Simulation summary

Task: estimate the GGA-PBEsol result for a neutral vacancy on the Hf sublattice (VHf) in HfSi4TiZr2 (space group Pm, No. 6) (32-atom cell, from the pure elements).
Answer: energy of formation 3.90 eV

Task: estimate the PBE+D3(BJ) result for a neutral vacancy on the Se sublattice (VSe) (next to 3 Ta) in S5Se3SnTaW2 (space group P3m1, No. 156) (48-atom cell, from the pure elements).
Answer: energy of formation 2.52 eV

Task: estimate the PET-MAD-S 1.6 (machine-learned potential) result for a neutral vacancy on the Pd sublattice (VPd) in LiPd2Sn (space group Fm-3m, No. 225) (32-atom cell, from the pure elements).
Answer: energy of formation 1.03 eV

Q: What does RPBE give for neutral Cu at an interstitial site (Cu_i) in tantalum pentoxide (space group Cmmm, No. 65) (under +1.5% of biaxial strain in the (001) plane, 42-atom cell, Ta-rich) (remark: doubtful: it includes the strain energy of another functional's geometry)?
A: The energy of formation is 2.52 eV.

Task: estimate the GGA-PBEsol result for a neutral Zr-on-Zn antisite (ZrZn) in zinc zirconate (space group R3c, No. 161) (40-atom cell, from the pure elements).
Answer: energy of formation -1.27 eV

Task: estimate the GGA-PBE result for a neutral vacancy on the Nb sublattice (VNb) in Nb2Si8TaZr (space group C222, No. 21) (36-atom cell, from the pure elements).
Answer: energy of formation 3.70 eV

Task: estimate the LDA result for a neutral Al vacancy in GaAlP2 (space group R3m) (28-atom cell, from the pure elements) (remark: doubtful: it includes the strain energy of another functional's geometry).
Answer: energy of formation 3.23 eV

Q: What does GGA-PBEsol give for a neutral vacancy on the Pt sublattice (VPt) in NiPtSi2Ti2 (space group Pmn21, No. 31) (24-atom cell, from the pure elements)?
A: The energy of formation is 3.01 eV.

Task: estimate the GGA-PBEsol result for a neutral Cu-on-Pt antisite (CuPt) in L12 Cu3Pt (32-atom cell, Cu-rich).
Answer: energy of formation -0.07 eV

Task: estimate the PBE+D3(BJ) result for a neutral Se-on-Ga antisite (next to 1 Ga and 3 Se) in Ga2SeS (space group P63mc) (under -1.5% of biaxial strain in the (0001) plane, 32-atom cell, from the pure elements).
Answer: energy of formation 2.38 eV

Task: estimate the GGA-PBEsol result for neutral Li at an interstitial site (Li_i) in cuprite (cuprous oxide) (24-atom cell, O-rich).
Answer: energy of formation 0.05 eV

Task: estimate the WC result for the neutral Si self-interstitial (Si_i) in GeSi4 (space group Cm, No. 8) (30-atom cell, Si-rich) (remark: doubtful: it includes the strain energy of another functional's geometry).
Answer: energy of formation 3.43 eV